First-principles data

Within r2SCAN meta-GGA, RbHI2 (space group I4/mcm, no. 140) is found to have a mass per unit volume of 3.696 g/cc, a nearest-neighbor distance averaged over all atoms of 2.389 Å, a unit-cell parameter a of 8.196 Å, a lattice constant c of 9.104 Å and an avg. NN distance at the Rb site (8 neighbors) of 3.814 Å.